Calculated properties

formula  symmetry  system  functional  result
ZrW6B7  C2/c  far pair  PET-OMAD-S (machine-learned potential)  pairwise interaction energy ΔE_int (positive = repulsive) 0.007 eV
ordered Sr2Pt2In0.5Ga0.5Sn3  #1  -  PET-MAD-S 1.6 (machine-learned potential)  arithmetic mean of the Voigt and Reuss shear moduli 24.89 GPa; E_Hill 65.03 GPa; highest zone-center phonon frequency of the computed cell 171.3 cm^-1; mixing enthalpy with respect to Cm Sr2Pt2InSn3 and Cm Sr2Pt2GaSn3 2.128 meV atom⁻¹; νH 0.306; polycrystalline P-wave velocity 3.242 km/s
HfAl2Ga  #22  -  MACE-MPA-0 (machine-learned potential)  volume per atom 17 Å3/atom
TaCo5Cu2  #139  -  PBEsol+DMFT  computed bandgap 0.0 eV